crystal & space group & method & density of states within about 0.4 eV of the Fermi level [states/eV per atom] & highest zone-centre vibration of the computed cell [cm⁻¹] \\
\hline
Ag$_{3}$Pt & Pm$\bar{3}$m & DFT (PBEsol) & 0.330 & 197.3 \\